Calculated properties

| Compound | Space group | Case | Method | Work function [eV] |
|---|---|---|---|---|
| hexagonal ordered Ta<sub>0.5</sub>Nb<sub>0.5</sub>N (11-20) surface | #187 | 4.4 Å slab | PBE | 4.01 |
| copper (Cu) | - | thin film exposing the (111) face, thickness ~8 Å, Al replacing the outermost Cu atoms | LDA | 4.16 |
| NaTl-type ZnLi (111) surface | - | 14.0 Å slab | LDA | 4.25 |
| tetragonal calcium pernitride (CaN<sub>2</sub>) | #139 | (100) facet, 7.1 Å slab | PBEsol | 2.54 |